Calculated properties

At the r2SCAN+rVV10 level, Ag8 Al1 [#139] shows an average DOS within approximately ±0.2 eV of the Fermi level of 0.261 states/eV per atom.
According to MS2, Al1 Mo1 N1 Ti1 [#187] has an average DOS within approximately ±0.2 eV of the Fermi level of 0.504 states/eV per atom.
At the PBEsol level, HfZrZn2 [P4mm] shows an average DOS within approximately ±0.2 eV of the Fermi level of 0.704 states/eV per atom, a ⟨vF⟩ of 3.528 10⁵ m/s, a G_VRH of 47.96 GPa, a polycrystalline Young's modulus (Hill) of 125.2 GPa, an elastic stiffness c11 of 150.4 GPa and an elastic stiffness c12 of 72.93 GPa.
According to vdW-DF-cx, Cs1 Te2 V1 [#15] has an average DOS within approximately ±0.2 eV of the Fermi level of 0.816 states/eV per atom, a spin polarization near the Fermi level of 96.79 % and a maximum spin magnetic moment on a single atom of 1.969 Bohr magnetons.
At the HISS level, Rh1 Ta5 [#12] shows an average DOS within approximately ±0.2 eV of the Fermi level of 0.447 states/eV per atom.
At the vdW-DF-cx level, Ir1 Pt1 Si2 [#31] shows an average DOS within approximately ±0.2 eV of the Fermi level of 0.134 states/eV per atom.
At the rSCAN level, HfNiRhIn [F-43m] shows an average DOS within approximately ±0.2 eV of the Fermi level of 0.633 states/eV per atom and a ⟨vF⟩ of 4.434 10⁵ m/s.
At the PBEsol level, V2CSn MAX phase shows an average DOS within approximately ±0.2 eV of the Fermi level of 0.738 states/eV per atom, a G_VRH of 83.54 GPa, a polycrystalline Young's modulus (Hill) of 211.8 GPa, an elastic stiffness c11 of 238.0 GPa, an elastic stiffness c12 of 67.44 GPa and an elastic stiffness c13 of 127.1 GPa.
At the PBEsol level, Mo2 N3 Ti2 [#12] shows an average DOS within approximately ±0.2 eV of the Fermi level of 0.490 states/eV per atom, a G_VRH of 130.8 GPa, a polycrystalline Young's modulus (Hill) of 330.3 GPa, a ν (Hill average) of 0.262, a vL (polycrystal) of 7.413 km/s and a speed of sound (shear waves, polycrystal) of 4.208 km/s.
At the HSE06 level, Ba2 Cd2 Sr1 [#164] (at the lattice parameters of Ba2SrIn2) shows an average DOS within approximately ±0.2 eV of the Fermi level of 1.000 states/eV per atom.
According to r2SCAN, As1 Ga2 In1 N2 [#44] (biaxial ε∥ = +0.75%, (001) plane) has an average DOS within approximately ±0.2 eV of the Fermi level of 0.098 states/eV per atom, an elastic strain energy of 0.806 meV/atom and an average of the two in-plane principal stresses (tension taken as positive) of 1.071 GPa.
According to HSE06, Mn7 Pd1 [#225] has an average DOS within approximately ±0.2 eV of the Fermi level of 0.514 states/eV per atom, a spin polarization near the Fermi level of -63.92 % and a maximum spin magnetic moment on a single atom of 3.606 Bohr magnetons.